DFT results

1. HfTaFe4 (space group F-43m), neutral Hf vacancy, 24-atom cell, from the pure elements: r²SCAN formation energy E_f 3.76 eV
2. ordered In0.6Al0.4N (space group #44), V_In^0 center (site 2 of 2), 30-atom cell, from the pure elements: HSE (remark: doubtful: it includes the strain energy of another functional's geometry) formation energy E_f 6.26 eV
3. ordered Sn0.3125Ge0.5625Si0.125 (space group #8), V_Sn^0 center (site 5 of 5), 48-atom cell, from the pure elements: r²SCAN (remark: doubtful) formation energy E_f 2.45 eV
4. ordered AlP0.4Sb0.6 (space group #44), P_Sb^0 center (site 1 of 2), 30-atom cell, from the pure elements: PBEsol+D3(BJ) (remark: doubtful: it includes the strain energy of another functional's geometry) formation energy E_f -0.64 eV
5. Ni2Cu5Al (space group #55), Al_Ni^0 center, 32-atom cell, from the pure elements: r²SCAN formation energy E_f 0.08 eV
6. In8Te3Se2S3 (space group Cm), neutral Se vacancy (site 1 of 2), 48-atom cell, from the pure elements: GGA-PBEsol formation energy E_f 0.98 eV
7. In2PSb (space group P1), neutral Sb-on-In antisite (site 2 of 4), 32-atom cell, from the pure elements: PET-MAD-S 1.6 (machine-learned potential) formation energy E_f 1.65 eV
8. Ga4N2PSb (space group #25), Ga_P^0 center, 32-atom cell, from the pure elements: GGA-PBEsol formation energy E_f 1.23 eV